First-principles data

- tetragonal MgTaN2 [P4/mmm]: r2SCAN cell length a 3.084 Å, lattice parameter c 4.262 Å, density ρ 9.554 g/cm³, mean NN distance 2.131 Å
- LiNbO3-type MgTiO3 [R3c], -1% uniaxial strain along [11-20]: r2SCAN cell length a 5.070 Å, lattice parameter c 13.77 Å, density ρ 3.932 g/cm³, mean NN distance 1.884 Å, shortest Mg nearest-neighbour distance 2.032 Å, maximum first-shell bond length around magnesium 2.142 Å; vs experiment: MgTiO3 (LiNbO3-type, R3c): a = 5.077, c = 13.716 Å (quenched from 21 GPa and 1600 °C, measured at ambient pressure, powder X-ray diffraction); unstrained MgTiO3 (R-3): density = 4 g/cm³
- orthorhombic MgZnS2 [Pna2_1], +0.5% biaxial strain in the (001) plane: r2SCAN cell length a 6.809 Å, b 7.880 Å, lattice parameter c 6.337 Å, density ρ 3.004 g/cm³, mean NN distance 2.370 Å, shortest Mg nearest-neighbour distance 2.444 Å
- orthorhombic InGaPAs [Pmm2], -3.6% uniaxial strain along [001]: r2SCAN cell length a 4.115 Å, b 4.141 Å, lattice parameter c 5.607 Å, density ρ 5.048 g/cm³, mean NN distance 2.450 Å, shortest Ga nearest-neighbour distance 2.404 Å
- monoclinic Cu10InSn [C2/m]: r2SCAN (remark: doubtful: the k-mesh, or the interpolation on it, may be too coarse) cell length a 7.740 Å, b 7.698 Å, lattice parameter c 5.612 Å, β (conventional cell) 110.0 °
- SiBr2Cl [C2/m], at 1.5 GPa: HSE06+D3 cell length a 6.202 Å, b 11.14 Å, lattice parameter c 7.112 Å, density ρ 3.125 g/cm³, mean NN distance 2.107 Å, shortest Cl nearest-neighbour distance 2.027 Å
- trigonal GaAl3N2As2 [P3m1]: r2SCAN cell length a 3.556 Å, lattice parameter c 11.86 Å, density ρ 4.201 g/cm³, mean NN distance 2.053 Å
- tetragonal Ca3Ga2O6 [I4/mmm], at 3 GPa: r2SCAN cell length a 3.743 Å, lattice parameter c 18.80 Å, density ρ 4.484 g/cm³, mean NN distance 1.989 Å, shortest Ga nearest-neighbour distance 1.848 Å, maximum first-shell bond length around gallium 1.911 Å